- monoclinic Ga1 O5 Sc1 Sn1 [P2/m]: SevenNet-l3i5 (machine-learned potential) Hill shear modulus 60.72 GPa, Hill-averaged Young's modulus 158.6 GPa, ν (Hill average) 0.306, isotropic aggregate V_P 6.571 km s⁻¹, polycrystalline transverse sound velocity 3.475 km s⁻¹, Θ_D (elastic) 492.6 K
- rhombohedral Fe1 In1 Ni1 O4 [R3m]: MACE-MPA-0 (machine-learned potential) Hill shear modulus 50.11 GPa, Hill-averaged Young's modulus 134.2 GPa, elastic stiffness coefficient c11 192.7 GPa, elastic stiffness coefficient c12 116.9 GPa, elastic stiffness coefficient c13 105.1 GPa, elastic stiffness coefficient c33 214.9 GPa
- Mg3CdO4 [Pm-3m]: r2SCAN meta-GGA Hill shear modulus 96.44 GPa, Hill-averaged Young's modulus 241.1 GPa, elastic stiffness coefficient c11 269.9 GPa, elastic stiffness coefficient c12 106.4 GPa, elastic stiffness coefficient c44 107.7 GPa
- trigonal C3 Cr2 Nb2 Si1 [P3m1]: PET-OMat-S (machine-learned potential) Hill shear modulus 111.3 GPa, Hill-averaged Young's modulus 283.7 GPa, elastic stiffness coefficient c11 338.6 GPa, elastic stiffness coefficient c12 127.2 GPa, elastic stiffness coefficient c13 156.4 GPa, elastic stiffness coefficient c33 328.2 GPa
- trigonal Cd1 S2 Zn1 [P3m1]: GGA-PBEsol Hill shear modulus 23.33 GPa, Hill-averaged Young's modulus 62.74 GPa, elastic stiffness coefficient c11 95.59 GPa, elastic stiffness coefficient c12 51.74 GPa, elastic stiffness coefficient c13 46.96 GPa
- MnFeSb [P4/nmm]: PET-OMat-S (machine-learned potential) Hill shear modulus 35.43 GPa, Hill-averaged Young's modulus 93.51 GPa, elastic stiffness coefficient c11 146.7 GPa, elastic stiffness coefficient c12 40.22 GPa, elastic stiffness coefficient c13 63.95 GPa, elastic stiffness coefficient c33 152.0 GPa
- hexagonal Mo1 N2 Ru1 [P6₃/mmc]: PET-OMat-S (machine-learned potential) Hill shear modulus 114.2 GPa, Hill-averaged Young's modulus 302.3 GPa, elastic stiffness coefficient c11 469.2 GPa, elastic stiffness coefficient c12 216.2 GPa, elastic stiffness coefficient c13 157.6 GPa, elastic stiffness coefficient c33 562.1 GPa
- trigonal Mg1 Se2 Zn1 [P3m1]: PET-OMat-S (machine-learned potential) Hill shear modulus 19.59 GPa, Hill-averaged Young's modulus 51.84 GPa, elastic stiffness coefficient c11 76.23 GPa, elastic stiffness coefficient c12 37.78 GPa, elastic stiffness coefficient c13 30.68 GPa, elastic stiffness coefficient c33 89.00 GPa
- tetragonal Ge4 Nb3 Sb2 Sn2 Ta1 [I4mm]: SevenNet-l3i5 (machine-learned potential) Hill shear modulus 60.29 GPa, Hill-averaged Young's modulus 157.0 GPa, elastic stiffness coefficient c11 256.2 GPa, elastic stiffness coefficient c12 73.82 GPa, elastic stiffness coefficient c13 70.62 GPa, elastic stiffness coefficient c33 248.1 GPa
- orthorhombic Li1 O3 Ta1 [Cmcm]: SevenNet-l3i5 (machine-learned potential) Hill shear modulus 15.05 GPa, Hill-averaged Young's modulus 41.84 GPa, relative total energy (R3c phase taken as zero) 144.6 meV per atom [experiment: Li1 O3 Ta1 (R3c): Young's modulus = 200 GPa (approximate value); Li1 O3 Ta1 (trigonal, R3c): shear modulus = 92.02 GPa (298 K, Hill average of single-crystal elastic constants)]
- trigonal S2 Te1 Zn3 [P3m1]: SevenNet-0 (machine-learned potential) Hill shear modulus 20.18 GPa, Hill-averaged Young's modulus 54.49 GPa, elastic stiffness coefficient c11 91.21 GPa, elastic stiffness coefficient c12 47.72 GPa, elastic stiffness coefficient c13 41.46 GPa, elastic stiffness coefficient c33 102.3 GPa
- GaBN2 [P3m1]: MACE-MPA-0 (machine-learned potential) Hill shear modulus 109.2 GPa, Hill-averaged Young's modulus 283.5 GPa, elastic stiffness coefficient c11 353.7 GPa, elastic stiffness coefficient c12 165.5 GPa, elastic stiffness coefficient c13 123.5 GPa, elastic stiffness coefficient c33 604.5 GPa